Simulation summary

compound, symmetry, method, formation energy [eV/atom]
LaCoZn₂, "Cmcm, No. 63", DFT-r2SCAN, -0.21
Hf₆MnIr₅, "Immm, No. 71", DFT-r2SCAN, -0.83
Ba₄RhGa₃, "Pmm2, No. 25", DFT-r2SCAN, -0.44
C23H16, P21, r²SCAN+rVV10, 0.02